Computed values

TASK predicts that vacant O site near the boundary between non-crystalline SiO2 and non-crystalline InGaZnO4 (in the amorphous InGaZnO4, 1.3 Å away from interface 1) (remark: one site in one model; shallow levels aren't counted; a lower structure may be missing) has a stable charge state at the VBM of amorphous InGaZnO4 of 2 e and a stable charge q with the Fermi energy at the amorphous InGaZnO4 conduction-band edge of 0.00 e.
r2SCAN-D4//ωB97X-D3(BJ) gives gaseous TiI4 (name: titanium tetraiodide) (remark: not checked against measurements) an IE_ad of 9.05 eV and an adiabatic electron affinity of 2.80 eV.